DFT (r2SCAN) predicts that tetragonal Nb5Sb4 [I4/m] has a shear modulus G of 51 GPa and a Young's modulus of 131 GPa. DFT (r2SCAN) gives tetragonal Bi31NiO32Se16 [P4mm] (remark: the magnetic order is undecided) a highest magnetic moment on any atom of 0.67 μB, a μ_0M_s of 0.01 T and a magnetic energy difference ΔE = E_other − EFM (lowest-energy other order) of 0.0 meV per magnetic atom. hybrid DFT (HSE06) gives tetragonal Bi2PdO4 [P4/ncc] a calculated energy band gap of 1.5 eV. DFT (r2SCAN) predicts that orthorhombic Li3AlSiO5 [Pna2_1] has an enthalpy of formation of -2.8 eV per atom. RPBE gives the (100) face of orthorhombic Mn11Sn8 [Pnma] a DFT (RPBE) adsorption energy for H* of -0.72 eV. DFT (r2SCAN) predicts that zircon-type LuVO4 [I4_1/amd] has a hole polaron level depth (ε_pol − E_VBM) of 0.81 eV and an energy gain upon hole self-trapping of 0.293 eV. r²SCAN+rVV10 gives Pr2CuGe3 [Fmmm] an enthalpy of formation of -0.8 eV per atom. RPBE predicts that the (001) face of tetragonal MgHf [P4/nmm] (remark: on (001), next to Mg) has an E_ads(dissociated H2O, adjacent fragments, RPBE) of -1.49 eV. DFT (r2SCAN) gives Sc4SeS5 [Cm] a theoretical density of 3.17 g/cm³ and a cohesive energy (E_coh) of 5.41 eV per atom. DFT (LDA) gives orthorhombic Y2Zr3Ge4 [Pnma] a calculated energy band gap of 0.0 eV. hybrid DFT (HSE06) predicts that chalcopyrite CuInS2 [I-42d] has a calculated energy band gap of 1.2 eV. As measured, it has a band gap of 1.55 eV (bulk). r²SCAN+rVV10 predicts that the (332) face of tetragonal Th2In [I4/mcm] has an E_vac − EF of 3.6 eV. DFT (r2SCAN) gives triclinic Ag8Pt(BC4N4)7(CN)4 [P1] (remark: the magnetic order is undecided) a net spin moment of 0.0 μB/atom. DFT (r2SCAN) gives Pb3CdSe4 [R-3m] a theoretical density of 7.86 g/cm³, an energy relative to the most stable decomposition products of 36 meV per atom and a cohesive energy (E_coh) of 3.12 eV per atom. hybrid DFT (HSE06) gives orthorhombic ZnSO4 [Pnma] a calculated minimum direct band gap of 6.33 eV. r²SCAN+rVV10 gives orthorhombic Ti3CrCo2 [Cmmm] a net spin moment of 0.3 μB/atom.